Computed values

crystal	symmetry	system	method	remark	result
Ca3MgSe4	Pm-3m, No. 221	-	PBEsol	-	longitudinal sound velocity vl (polycrystalline) 5.077 km/s; shear sound speed (polycrystalline) 3.002 km/s; Debye temperature ΘD from the average sound velocity 342.1 K
Al5P4As	I-4, No. 82	-	revTPSS	doubtful	electron effective mass m* 0.31 mₑ
YScAs2	P4/mmm, No. 123	-	PBE	-	density of states N(E) averaged over approximately EF ± 0.2 eV 0.117 states/eV per atom
ScNbP2Br2	Pm, No. 6	two-dimensional crystal, 2-layer	PBE+D3(BJ)	doubtful	electron affinity 4.8 eV
tetragonal YPO4	-	-	SevenNet-l3i5 (machine-learned potential)	-	ΔHf -3.0 eV/atom
NaBiSe2	Fd-3m, No. 227	(001)-oriented surface, d_slab = 6.0 Å	LDA	-	electron affinity 3.5 eV
AuCu	Pmmn	(100) surface, 4.2 Å film	LDA	-	workfunction 5.2 eV
Hf2TiCN2	P3m1	P substituting for C, 1 in 4	MACE-MPA-0 (machine-learned potential)	-	substitution energy 1.1 eV